Simulation summary

Q: What does rev-vdW-DF2 give for monoclinic ordered Sn₀.₅Ge₀.₅Se₀.₇₅Te₀.₂₅ in Pm (uniaxially strained by +1.6% along [010], zero transverse strain)?
A: The hole mass (harmonic mean over directions) is 0.260 m_e, the energy relative to the unstrained cell is 1.272 meV/atom and the uniaxial stress, positive in tension is 1.060 GPa.

Q: What does DFT (PBE) give for rhombohedral In₂Ni₃ in R3̄m?
A: The lattice constant a is 5.289 Å, the lattice constant c is 19.37 Å, the density is 8.613 g/cm³, the mean distance to the nearest neighbour is 2.605 Å, the shortest distance from In to its first shell of neighbours is 2.649 Å and the longest distance from In to its first shell of neighbours is 2.728 Å.

Q: What does DFT (PBEsol) give for orthorhombic Ni₃IrRu₄ in Fmm2?
A: The volume is 12.5 Å³ per atom.

Task: estimate the PET-OMat-S (machine-learned potential) result for monoclinic Mo₂WNb in P2/m.
Answer: formation energy -0.06 eV per atom

Q: What does PBE+D3 give for MgZnBr4 in Cmmm?
A: The volume is 26.7 Å³ per atom.

Q: What does PBE+D3 give for SiS2-type BeBr₂ (ε_[001] = -3.6%, uniaxial)?
A: The computed band gap is 5.43 eV.

Q: What does DFT (PBEsol) give for TiMnO₃-II (P = 2 GPa) (remark: doubtful)?
A: The hole mass (harmonic mean over directions) is 4.261 m_e.

Q: What does DFT (r2SCAN) give for rhombohedral Al₂LuYO₆ in R3?
A: The computed smallest direct gap is 4.940 eV.

Task: estimate the DFT (PBEsol) result for tetragonal Ru₅NbAl₄ in P4/m (+1.5% shear, axes [110] and [001]).
Answer: mean distance to the nearest neighbour 2.582 Å, shortest distance from Al to its first shell of neighbours 2.570 Å and longest distance from Al to its first shell of neighbours 2.633 Å

Task: estimate the PET-OMAD-S (machine-learned potential) result for rhombohedral Ag₃AsSe₃ in R3c ((0001) biaxial strain, ε = +1.5%).
Answer: energy relative to the unstrained cell 1.693 meV/atom and mean in-plane stress, positive in tension 0.868 GPa

Q: What does SevenNet-l3i5 (machine-learned potential) give for La5AlO9 in P3m1?
A: The volume is 15.5 Å³ per atom.

Task: estimate the revPBE+D3(BJ) result for LuInGa2O6 in R3.
Answer: computed band gap 2.61 eV

Task: estimate the HSE06@PBE result for monoclinic ordered Cs₀.₅Rb₀.₅Cl₄ in Pc (ε_biax = +1.5% in the (100) plane, all other strains zero).
Answer: computed smallest direct gap 3.882 eV

Q: What does DFT (PBE) give for tetragonal Ti₂NbSr₃O₉ in P4/mmm ((001) biaxial strain, ε = -1.5%)?
A: The computed band gap is 0.00 eV.

Task: estimate the PET-OMAD-S (machine-learned potential) result for TaNb2P3 in Fdd2.
Answer: bulk modulus 185 GPa

Q: What does DFT (PBE) give for tetragonal BiInPd₄Y₄ in P4/m?
A: The density of states within about 0.2 eV of the Fermi level is 0.643 states/eV per atom.

Task: estimate the MACE-MPA-0 (machine-learned potential) result for YCuOS in Pmm2.
Answer: lowest optical phonon at the zone centre (negative if imaginary) 93.94 cm⁻¹

Q: What does DFT-LDA give for Sr3Fe2O5 in Immm (+1% biaxial strain in the (001) plane) (remark: doubtful)?
A: The magnetic moment is 0.51 μB per atom.

Task: estimate the PBE+D3(BJ) result for Sb2TeSe in P3m1 (on the lattice of Bi2TeSe).
Answer: shear modulus (Hill average) 17.90 GPa, Young's modulus (Hill average) 41.78 GPa, elastic constant C11 66.34 GPa, elastic constant C12 13.49 GPa, elastic constant C13 11.21 GPa and elastic constant C33 18.50 GPa

Task: estimate the DFT (PBEsol) result for Se2MoO9 in Cmmm (at 3 GPa) (remark: doubtful).
Answer: density of states within about 0.4 eV of the Fermi level 0.237 states/eV per atom

Q: What does PET-OMat-S+D3(BJ) (machine-learned potential) give for triclinic Al₂In₄As₅Sb in P1?
A: The volume is 27.5 Å³ per atom.

Task: estimate the BLYP result for tetragonal HfZr₂O₆ in I4/mmm (P = 3 GPa).
Answer: computed smallest direct gap 3.561 eV

Task: estimate the rev-vdW-DF2 result for rhombohedral Ge₂BiSbTe₅ in R3m.
Answer: volume 31.3 Å³ per atom

Task: estimate the WC result for 3R-CoAgO₂.
Answer: volume 10.4 Å³ per atom

Task: estimate the DFT (PBE) result for tetragonal AgSr₂O₄ in I4/mmm (ε_[100] = +0.5%, uniaxial) (remark: doubtful).
Answer: density of states within about 0.2 eV of the Fermi level 0.175 states/eV per atom

Task: estimate the GW (G₀W₀@PBE) result for rock-salt MgS.
Answer: computed smallest direct gap 5.261 eV

Q: What does HSE06@PBE give for ZrSnS3Se in P3m1 (+1.5% uniaxial strain along [1-100])?
A: The computed smallest direct gap is 2.123 eV.

Task: estimate the DFT (PBE) result for CoNi6Al in P4/mmm.
Answer: density of states within about 0.2 eV of the Fermi level 1.168 states/eV per atom, spin polarisation near the Fermi level -62.88 % and largest spin moment on one atom 1.833 μB

Q: What does DFT (PBEsol) give for Sn3Ge in C2/m (+0.75% uniaxial strain along [100])?
A: The lattice constant a is 11.46 Å, the lattice constant b is 11.17 Å, the lattice constant c is 3.108 Å, the density is 7.155 g/cm³, the mean distance to the nearest neighbour is 2.813 Å and the shortest distance from Sn to its first shell of neighbours is 2.835 Å.

Task: estimate the PET-OMat-S (machine-learned potential) result for tetragonal SrIBr in P4/nmm (P = 1 GPa).
Answer: volume 37.7 Å³ per atom

Experimentally, AlN (wurtzite, P63mc) at ambient pressure has a static permittivity of 9 (at 1 MHz).
Q: What does r2SCAN+D4 give for 2H-AlN (P = 12 GPa)?
A: The static dielectric constant is 7.7.

Task: estimate the PET-OMat-S (machine-learned potential) result for rhombohedral AlIn₆Sb₅As₂ in R3m.
Answer: formation energy -0.14 eV per atom